Simulation summary

Within r2SCAN+U, NbVO₄ (space group C222₁) (remark: elastically unstable) is found to have a second-order elastic constant C11 of 291 GPa, a second-order elastic constant C12 of 177 GPa, a second-order elastic constant C13 of 121 GPa, a second-order elastic constant C22 of 278 GPa, a second-order elastic constant C23 of 117 GPa and a second-order elastic constant C33 of 189 GPa.